PBEsol run on ScPt5As (P4/mmm) finished: density of states within about 0.2 eV of the Fermi level = 0.210 states/eV per atom, shear modulus (Hill average) = 82.06 GPa, Young's modulus (Hill average) = 218.6 GPa, elastic constant C11 = 309.9 GPa, elastic constant C12 = 176.9 GPa, elastic constant C13 = 169.8 GPa
SCAN run on Cl6 Hg1 Mn1 Na2 (No. 146), FM (remark: doubtful: it includes the strain energy of another functional's geometry) finished: formation energy = -1.51 eV per atom
PBEsol run on Mg2 Rh2 Sn1 (No. 164) finished: lowest optical phonon at the zone centre (negative if imaginary) = 109.0 cm⁻¹
HSE06+D3 run on HSbTe2 (C2/m) finished: volume = 29.0 Å³ per atom